DFT results

## Al4Ru5Ti (P4/mmm), neutral missing Al atom (site 2 of 2), 40-atom cell, from the pure elements
PET-OMat-S (machine-learned potential) results
ΔE_f: 4.19 eV

## Ca2Cu4AlGe3 (P-4m2), neutral Cu vacancy (site 3 of 3), 30-atom cell, from the pure elements
DFT (r2SCAN) results
ΔE_f: 0.99 eV